{"formula": "Li2TaNbO6", "sg": "P4/mmm", "xc": "DFT-PBE", "hole mass (harmonic mean over directions) [m_e]": 1.697}